First-principles data

a shorted capacitor of polar (Pca21) Hf0.5Zr0.5O2 (111) between Ru(0001) electrodes, 6 cation planes thick, ordered alloy, hcp Ru strained to fit the film, abrupt single-domain model, polarization counted from cubic fluorite, with 1/2 F added for each outermost cation at its top interface, polarized toward the top interface, at the interface that the polarization points toward / r2SCAN+rVV10 (remark: not checked against measurements; the film reconstructed here) / areal density of contacts from the film's O to the electrode's Ru 8.8 per nm² / shortest length of contacts from the film's O to the electrode's Ru 2.04 Å / mean length of contacts from the film's O to the electrode's Ru 2.17 Å / areal density of contacts from the film's F to the electrode's Ru 2.2 per nm² / shortest length of contacts from the film's F to the electrode's Ru 2.07 Å / mean length of contacts from the film's F to the electrode's Ru 2.07 Å